Computed values

An O atom (bonded to 2 In and 1 Ga at 1.96 to 2.11 Å) in a-In–Ga–Zn–O with cation ratio In:Ga:Zn = 2:1:1 (pristine, quenched model 4) was studied in HSE06 on r2SCAN geometries (remark: such values missed their lab check; a learned potential made the glass; the sign means little, as η is near 1), where its ¹⁷O quadrupolar coupling constant C_Q equals -3.56 MHz. Within DFT-r2SCAN, a Zn atom (bonded to 4 O; 3.55 Å from the defect) at an O vacancy (charge +2; the missing O was bonded to 1 In and 2 Ga; nearest metals In at 2.3 Å, Ga at 2.5 Å, Zn at 2.9 Å, Ga at 3.1 Å and Ga at 3.5 Å) in amorphous InGaZnO4 of low density (5.53 g/cm³) (remark: such values missed their lab check; a learned potential made the glass) is found to have a ⁶⁷Zn quadrupole coupling constant (C_Q) of -12.0 MHz and a η (EFG) of 0.71. Within DFT-HSE06, interstitial H (H_i) in monoclinic ZrO2 (charge 0, spin 1/2, about C1 symmetry, nucleus: O with 4 Zr at 2.15 to 2.26 Å, 3.88 Å from the atom with the most spin) (remark: this charge is never the stable one) is found to have a ¹⁷O A-tensor eigenvalue of smallest magnitude of 1.91 MHz, a ¹⁷O A-tensor eigenvalue of intermediate magnitude of 2.14 MHz, a principal component of A(¹⁷O) with the largest absolute value of -6.47 MHz and a core correction A1c to the ¹⁷O Fermi-contact hyperfine coupling of 1.75 MHz. Within optB88-vdW//r2SCAN+rVV10, the reaction O-H* + HfCp2Cl2 → O-Hf(C5H5)2Cl* + HCl (HfCp2Cl2 = dichlorobis(cyclopentadienyl)hafnium) at a full inhibitor layer of aniline (bound by aniline + OH* → C6H6N* + H2O; 4.2 per nm²), less one molecule per cell, on amorphous HfO2 with 6.7 OH per nm² (1.19 nm² cell) (remark: not checked against measurements; a surface atom is drawn up, over an unknown barrier; one patch of a glass that a learned potential made) is found to have a ΔE_rxn (separated reactants → separated products) of 1.20 eV.